Q: What does DFT (PBE) give for neutral antisite gold on the lithium sublattice (Au_Li) in AuLiZn2 (Fm-3m, cubic) (simulation box of 32 atoms)?
A: The near-Fermi-level density of states (DOS, window half-width ≈ 0.4 eV) is 0.270 states/eV per atom.

Q: What does DFT-LDA give for titanium incorporated on the niobium sublattice (Ti_Nb) in SbNbS4 (P3m1, trigonal) (1-in-4 replacement)?
A: The near-Fermi-level density of states (DOS, window half-width ≈ 0.4 eV) is 0.530 states/eV per atom.

Q: What does DFT-LDA give for phosphorus incorporated on the selenium sublattice (P_Se) in a sheet of FeSe (25% P substitution) (remark: doubtful)?
A: The near-Fermi-level density of states (DOS, window half-width ≈ 0.4 eV) is 0.879 states/eV per atom.

Q: What does DFT (PBE) give for oxygen incorporated on the nitrogen sublattice (O_N) (site 4 of 5) in Ta4NbN5 (Amm2, orthorhombic) (20% O substitution)?
A: The near-Fermi-level density of states (DOS, window half-width ≈ 0.4 eV) is 0.263 states/eV per atom.